Simulation summary

Crystal & Space group & System & Theory & Remark & Result \\
\hline
OsAl & Pm-3m, cubic & vacancy-mediated Au diffusion, substituting for Al, as a complex with a vacant Al site & RPBE on r²SCAN geometries & not checked against measurements; a lower, disordered structure isn't counted; an upper bound; activation energies built on it missed their lab check & activation energy for migration in three dimensions 3.87 eV; energy of the highest solute–vacancy exchange transition state above the lowest-energy solute–vacancy pair 0.96 eV \\
corundum (Al2O3) & - & Fe at an interstitial site (Fe_i), most favourable atomic arrangement for each defect charge & HSE & the supercell may bias an open shell's anisotropy; not checked against measurements & sensitivity of the defect formation energy to biaxial tensile strain in the (001) plane, charge state +1, electron chemical potential at the VBM -132 meV/%; linear coefficient of E_f(ε) for uniaxial stress in the [100] direction, ε > 0 in tension, charge state +1, εF at the VBM -46 meV/% \\
cubic Y2O3 & Ia-3, cubic & pair made of N at the O position and a missing Y atom (NO–VY), charge -1, spin 1/2, on the Y site with 6 O at a mean 2.28 Å, about C1 symmetry, nucleus: Y with 5 O at 2.25 to 2.30 Å and 1 N at 2.41 Å, 2.41 Å from the atom with the most spin & PBEsol on HSE06 geometries & this charge is never the stable one & integrated spin magnetization in the atom's Voronoi volume 0.009 electrons \\
amorphous mixed oxide of indium, gallium and zinc in the atomic proportions 2:3:1 & - & O atom (bonded to 1 In and 2 Ga; 3.27 Å from the defect) at an O vacancy (charge 0; the missing O was bonded to 1 In and 2 Ga; nearest metals Ga at 1.5 Å, In at 1.9 Å, Ga at 2.4 Å, Ga at 3.3 Å and Ga at 3.7 Å) & HSE06 on r²SCAN geometries & such values missed their lab check; a learned potential made the glass & ¹⁷O QCC (C_Q) 2.52 MHz \\
polar orthorhombic HfO2 & Pca2_1, orthorhombic & La at the Hf position (LaHf), +1 charge state, S = 1, near-C1 symmetry & r²SCAN on HSE06 geometries & a lower, rearranged state exists; the defect's images may have set the spin's place; the electron may be partly the host's own & integrated spin density summed over all Hf sites -0.06 electrons; integrated spin density summed over all La sites 0.05 electrons; integrated spin density summed over all O sites 2.01 electrons \\
Si28B6P4O75 model of BPSG with three B and two P for every 14 Si & - & reaction Si-O + CH3OH → Si-OCH3 + H-O of one molecule with one Si-O bond, 3 typical bonds, averaged & rev-vdW-DF2 on r²SCAN+rVV10 geometries & barely checked against measurements; the glass is a bond-switching model; probably about 0.2 eV too low, to judge by coupled cluster on molecules; at some sites a higher saddle may lie on the way & transition-state energy relative to the gas-phase molecule and pristine glass 1.73 eV; reaction barrier measured from the molecule's most stable state beside the bond 1.47 eV \\
initially bare Si(111), with adatoms and rest atoms (2×2), after adsorbing 15.6 F per nm² & - & 1.53 nm² cell & HSE06//r²SCAN+rVV10 & a rebuilt layer, which a real surface needn't reach; r2SCAN+rVV10 missed its lab check on level shifts & valence band edge of the top half of the slab, referenced to the vacuum level -7.22 eV; local LUMO energy in the slab's upper half (vacuum level as zero) -5.24 eV \\
antipolar orthorhombic (Pbca) ZrO2 co-doped with 6.25 cat.% Ca and 6.25 cat.% W & - & 0 GPa, Zr28Ca2W2O64 quasirandom supercell, single configuration & r²SCAN+rVV10 & - & volume/cation 33.70 Å3 \\
the gas-phase protolysis WOCl3I + HI → WOCl2I2 + HCl & - & - & CCSD(T)//ωB97X-D3(BJ) & the same calculation in ωB97M-V missed its lab check on transition metals' reaction enthalpies & molar reaction enthalpy ΔrH at T = 298 K 1.2 kJ mol⁻¹ \\
a-GaZnO (Ga:Zn = 5:1) & - & O atom (bonded to 2 Ga and 1 Zn; 3.68 Å from the defect) at interstitial H (charge +1; as a hydroxyl; nearest metals Ga at 2.3 Å, Zn at 2.4 Å, Zn at 2.8 Å, Ga at 3.0 Å and Ga at 3.3 Å) & HSE06 on r²SCAN geometries & such values missed their lab check; a learned potential made the glass & ¹⁷O QCC (C_Q) 4.77 MHz \\
O vacancy in the near-interface region of SiO2 on strained Si0.5Ge0.5(001) (matched to Si) & - & 0.9 Å into the Si0.5Ge0.5 from interface 1, total charge 0, reaction: Si-Si + HF → Si-F + H-Si & HISS + transition-state theory with a kT/h prefactor & one path at one site in one model; not checked against measurements & log10(k_rev/s⁻¹) with zero-point energy correction at 125 °C -21.1; log10(k_rev/s⁻¹) with zero-point energy correction at 400 °C -7.0 \\
ZrO2:Lu (Pca2₁, 6.25% cation-site substitution, 1.56% of O sites vacant for charge balance) & - & film orientation (001), biaxial strain 0%, one Zr30Lu2O63 SQS, switching path: uniform, via tetragonal & HSE06 on r²SCAN+rVV10 geometries & not checked against measurements & activation barrier for ferroelectric switching 31.7 meV per formula unit \\
gas-phase reaction CuCl2 → CuCl + Cl & - & - & a collision-limit estimate on CCSD(T)//PBE0-D3(BJ) & not checked against measurements; a large T1 diagnostic; the program warned about an electronic state & upper limit of log10 k∞ (k∞ in s⁻¹) at 200 °C -10.3; upper limit of log10 k∞ (k∞ in s⁻¹) at 300 °C -5.6; upper limit of log10 k∞ (k∞ in s⁻¹) at 400 °C -2.4 \\
ZnO(10-10) (wurtzite), hydroxylated, with 3.0 terminal OH/nm², 3.0 bridging OH/nm² and 3.0 H2O/nm² & - & surface O atom (bonded to H and Zn, and to Al of the adsorbate; accepting an H bond from O; 0.1 Å above the adsorbate-free surface's top heavy atom) beside the adsorbed product of the step O-H* + AlMe3 → O-AlMe2* + CH4, adsorption density 0.75 nm⁻² & PBEsol ΔSCF on r²SCAN+rVV10 geometries & its lab check passed, but had no case like this; the product may have lower forms & O 1s BE (vs. E_vac of the adsorbate-free surface, one-point calibration to experiment) 537.08 eV; binding energy offset of the oxygen 1s photoemission peak from the substrate's own peak 2.03 eV \\
Cl-decorated regular Si-Si bond near the Si(001)/nitrided SiO2 interface & - & d_int = 1.2 Å (in Si, from interface #1) & HSE & one site in one model; this method missed its lab check & trap energy ET − EV for the +1/-1 transition, referenced to the Si valence band 0.51 eV \\
amorphous Ga-Zn oxide (Ga:Zn = 2:1) & - & Ga atom (bonded to 6 O at 1.93 to 2.17 Å), defect-free, quenched sample 6 & HSE06 on r²SCAN geometries & such values missed their lab check; a learned potential made the glass & ⁷¹Ga quadrupolar coupling constant C_Q 21.5 MHz \\
reaction SiCH3* + H* → CH4* + Si* on Ni/Si-terminated NiSi(010) (axes b < a < c) & - & - & rev-vdW-DF2 & not checked against measurements & reaction energy E_rxn, non-interacting separate adsorbates 0.57 eV \\
clean Al-adatom AlN(000-1)-(2×2) surface & - & reaction GeH4(g) → GeH3* + H* (dissociative adsorption; GeH3 goes to the Al adatom and H to the N rest atom) at an adatom and the nearest rest atom (bare Al and bare N), periodic surface cell, 1.00 nm² & RPBE//r²SCAN+rVV10 & not checked against measurements & precursor-state adsorption energy before reaction (negative = bound) -0.16 eV; reaction energy at the most stable site found, from separated reactants to product -2.54 eV \\
quartz (SiO2) & P3_221, trigonal & Os at the Si position (OsSi), charge -1, spin 3/2, about C2 symmetry, nucleus: O with 1 Si at 1.60 Å and 1 Os at 1.94 Å, 1.94 Å from the atom with the most spin, mean of 2 alike & HSE & - & ¹⁷O A_iso -0.21 MHz; A_dip(¹⁷O) (A∥ = A_iso + 2A_dip) 4.48 MHz; integrated spin magnetization in the atom's Voronoi volume 0.167 electrons; s-projected spin magnetization within the atom's PAW sphere 0.001 electrons; spin-up minus spin-down p occupation in the atom's PAW sphere 0.101 electrons \\
fcc Cu(111) / L12 Ni3Si(111) junction & - & ordered bottom → top, 4:1 lateral supercell, strained ≤1.6%, close-packed directions in parallel & r²SCAN & an idealized interface & d⊥ between lower Cu and upper Ni3Si 2.06 Å; interfacial Cu-Si bond length (shortest), lower Cu and upper Ni3Si 2.55 Å; interfacial Cu-Ni bond length (shortest), lower Cu and upper Ni3Si 2.49 Å \\
Nd-substituted AlN in the rocksalt structure (Nd cation-site fraction 4.17%) & - & 0 GPa, Al46Nd2N48 quasirandom supercell, single configuration & HSE06 on r²SCAN+rVV10 geometries & not checked against measurements; 4f levels left out & highest occupied level relative to that of the wurtzite phase, aligned at the anions 0.70 eV; E_CBM − E_CBM(wurtzite), aligned at the anions 0.58 eV \\
(100)-oriented anatase TiO2/SnO2 superlattice & - & 2 and 1 cation planes in turn, stress-free, space group Imma, the ideal anatase cell's axes, single domain at 0 K and fixed strain & r²SCAN+rVV10 with PBEsol's Born charges and ε∞ & this method missed its lab check & mean zero-frequency dielectric permittivity ε(0) 38.2; ε⊥(ω = 0) normal to the layers 37.6; εs along a 37.6; static dielectric constant along b 56.7; static k value in the c direction 20.2 \\
amorphous Ga-Zn oxide (Ga:Zn = 1:5) & - & Ga atom (neighbours O at 1.81, 1.86, 1.91, 2.07 and 2.15 Å; nearest metal Ga at 2.79 Å; 2.67 Å from the defect) at interstitial H (charge +1; as a hydroxyl; nearest metals Zn at 2.5 Å, Zn at 2.5 Å, Ga at 2.7 Å, Zn at 2.9 Å and Zn at 3.3 Å) & LAK on r²SCAN geometries & such values missed their lab check; a learned potential made the glass & ⁷¹Ga quadrupolar coupling constant C_Q 23.7 MHz; η (EFG) 0.30 \\
PH3 adsorbed on bare tetragonal SrTiO3(001), TiO2-ended & - & coverage 0.83 per nm², intact & r²SCAN+rVV10 & the real surface's reconstruction is left out & shortest P-Ti bond length between adsorbate and surface 2.67 Å; largest P-H bond length change upon adsorption -0.011 Å \\